Computed values

W (Im-3m), Cr substituting for W, 1 in 32 by PBE => energy of substitution 0.35 eV
tetragonal NbTi2N3 (I4/mmm), W_Nb, substitution level 1/5 by r²SCAN => energy of substitution 2.32 eV
rhombohedral AlGaIn2O6 (R3), Sn_Ga, substitution level 1/4 by MACE-MPA-0 (machine-learned potential) => energy of substitution 1.25 eV
GeSSe, Cl_S in a sheet, substitution level 1/12 by PET-OMat-S (machine-learned potential) => energy of substitution -1.17 eV
trigonal Zn2CdMg3O6 (P3m1), Fe_Zn (site 2 of 2), substitution level 1/6 by PBE (remark: doubtful) => energy of substitution 1.25 eV
CdHgSSe (P3m1), P substituting for Se, 1 in 9 by LDA => energy of substitution 1.78 eV
orthorhombic GaIn3P4 (Amm2), Sn_In (site 2 of 2), substitution level 1/12 by PBE (remark: doubtful: it includes the strain energy of another functional's geometry) => energy of substitution 0.96 eV
orthorhombic MoW2NbSe8 (Pmm2), Ga_W (site 2 of 2), substitution level 1/4 by PET-OMat-S (machine-learned potential) (remark: doubtful: it includes the strain energy of another functional's geometry) => energy of substitution 2.66 eV
MgZnO2 (Cm), Sn substituting for Zn (site 2 of 3), 1 in 6 by PBEsol => energy of substitution 1.66 eV
W2S3Se (Pmm2), Re substituting for W (site 3 of 4), 1 in 8 by r2SCAN+D3(BJ) => energy of substitution 1.85 eV
monoclinic Zr5HfN6 (P2/m), O_N (site 2 of 4), substitution level 1/12 by PBEsol => energy of substitution -1.29 eV
trirutile-type TiLi2F6, Bi_Ti, substitution level 1/4 by r2SCAN+rVV10 => energy of substitution 8.22 eV